Within transition-state theory on PBE0-D3(BJ), the gas-phase reaction Al(OtBu)3 + H2S → Al(OtBu)2(SH) + tBuOH (remark: not checked against measurements; the saddle lies below the separated products; the reactants first form a complex; the barrier from the reactants' complex may be much higher) is found to have a log10 of the rate per molecule in s⁻¹ at a co-reactant partial pressure of 100 Pa and 200 °C of 6.3, a log10 of the rate per molecule in s⁻¹ at a co-reactant partial pressure of 100 Pa and 300 °C of 5.6 and a log10 of the rate per molecule in s⁻¹ at a co-reactant partial pressure of 100 Pa and 400 °C of 5.1.